Calculated properties

We ran RPBE ΔSCF on r2SCAN+rVV10 geometries on a C atom (bonded to 2 H, O and C) of intact adsorbed EtOH on bare Ru(0001) (coverage 0.99 per nm²) and found that its carbon 1s electron binding energy below the Fermi level after calibration against a single experimental peak is 286.26 eV.